Simulation summary

Formula, Symmetry, Method, Orientationally averaged linear TEC α at room temperature (GGA-PBEsol) [10⁻⁶/K], DFT-PBEsol average linear TEC in the range 300–1000 K [10⁻⁶/K], Average Grüneisen parameter at room temperature (PBEsol)
ThS2, Fm-3m, "PBEsol, quasi-harmonic to first order", 9.2, 9.7, 1.63